Computed values

r2SCAN+rVV10 gives ZrY3Sb4 (Cmmm, No. 65) a Drude plasma energy ħΩ_p of 3.50 eV, a √⟨v_F²⟩ of 6.80 ×10⁵ m/s, a ρλ of 27.6 ×10⁻¹⁶ Ω m², a lowest free-carrier plasma energy of 3.38 eV, a largest principal plasma frequency of 3.56 eV and a ρ × λ (best axis) of 26.5 ×10⁻¹⁶ Ω m².